Simulation summary

Crystal; Space group; Case; Functional; Result; experimental value
V2Ru2CoPt3; Fmmm; -; r2SCAN; "ρ 14.54 g/cc; mean distance to the closest neighbouring atom 2.632 Å; lattice constant a 7.416 Å; cell parameter along the b axis 7.470 Å; c-axis length 7.819 Å; Pt–neighbour distance averaged over the 12 closest atoms 2.676 Å"; -
CdZn3Hg2S5Se; Cm; -; HSE06; "ρ 5.660 g/cc; mean distance to the closest neighbouring atom 2.434 Å; lattice constant a 17.72 Å; cell parameter along the b axis 4.011 Å; c-axis length 8.048 Å; interaxial angle β in the conventional cell 103.2 °"; -
AgAuTe2; C2/m; -; r2SCAN; "ρ 8.472 g/cc; mean distance to the closest neighbouring atom 2.703 Å; lattice constant a 8.322 Å; cell parameter along the b axis 4.045 Å; c-axis length 7.132 Å; interaxial angle β in the conventional cell 113.9 °"; -
TaSi2; Cmcm; -; r2SCAN; "ρ 8.795 g/cc; mean distance to the closest neighbouring atom 2.514 Å; lattice constant a 3.536 Å; cell parameter along the b axis 14.24 Å; c-axis length 3.558 Å; mean bond length between the Ta site and its 10 nearest neighbours 2.707 Å"; TaSi2 (P6222): density = 9.08 g/cm³
CdHgZn2Te4; P-42m; -; r2SCAN; "ρ 6.226 g/cc; mean distance to the closest neighbouring atom 2.707 Å; lattice constant a 6.311 Å; c-axis length 6.390 Å; mean bond length between the Te site and its 4 nearest neighbours 2.746 Å"; -
TiCo2Ge; Fm-3m; (110) in-plane biaxial strain of +1%; r2SCAN; "ρ 7.995 g/cc; mean distance to the closest neighbouring atom 2.509 Å; distance from germanium to the closest atom in its first coordination shell 2.509 Å; maximum distance from Ge to its first-shell neighbors 2.540 Å; εzz (z normal to the (110) plane) -0.689 %"; -
SnZr3CGe3; P3m1; -; r2SCAN; "ρ 6.181 g/cc; mean distance to the closest neighbouring atom 2.472 Å; lattice constant a 3.292 Å; c-axis length 17.81 Å; Zr-site bond distance averaged over the first neighbor shell 2.776 Å"; -
Sc3Zn2Ge; P-3m1; -; r2SCAN; "ρ 5.101 g/cc; mean distance to the closest neighbouring atom 2.785 Å; lattice constant a 4.685 Å; c-axis length 5.793 Å; mean bond length between the Ge site and its 8 nearest neighbours 2.862 Å"; -
Cd3BeSeTe3; R3m; -; HSE06; "ρ 5.525 g/cc; mean distance to the closest neighbouring atom 2.608 Å; lattice constant a 4.395 Å; c-axis length 43.55 Å; mean bond length between the Be site and its 4 nearest neighbours 2.527 Å"; -
La2Sr2S3OCl2; Pm; -; PBEsol; "ρ 2.950 g/cc; mean distance to the closest neighbouring atom 2.656 Å; lattice constant a 7.827 Å; cell parameter along the b axis 4.274 Å; c-axis length 10.89 Å; interaxial angle β in the conventional cell 100.7 °"; -
CaLaAg4; Imm2; -; r2SCAN; "ρ 7.104 g/cc; mean distance to the closest neighbouring atom 2.923 Å; lattice constant a 4.759 Å; cell parameter along the b axis 7.390 Å; c-axis length 8.114 Å; mean bond length between the Ag site and its 10 nearest neighbours 3.122 Å"; -
LaRuGe; P63/mmc; -; r2SCAN; "ρ 7.732 g/cc; mean distance to the closest neighbouring atom 2.713 Å; lattice constant a 4.220 Å; c-axis length 8.705 Å; mean bond length between the Ru site and its 3 nearest neighbours 2.437 Å"; -